indium gallium zinc oxide (InGaZnO4) [P2/m, no. 10], complex formed by an aluminum atom occupying a gallium lattice site and a gallium vacancy defect (AlGa–VGa), row-ordered Ga/Zn, charge state -3 by r²SCAN => net Bader charge of one zinc atom located 4.3 Å from the centre of the defect 1.32 e
hydroxylated wurtzite ZnO(0001), with 5.6 bridging OH per nm², surface Zn atom (bonded to 3 O, and to O of the adsorbate; 1.4 Å below the adsorbate-free surface's top heavy atom) beside the adsorbed product of the step O-GaEt2* + H2O → O-GaEt(OH)* + C2H6 (earlier: GaEt3 binds at O-H and loses Et as C2H6), coverage 0.92 per nm² by r2SCAN on r2SCAN+rVV10 geometries (remark: the slab has an unscreened polarization field; the product may have lower forms) => Bader effective charge of zinc in the ground state 1.28 e, Zn Bader charge (core-hole state, incl. hole charge) 1.88 e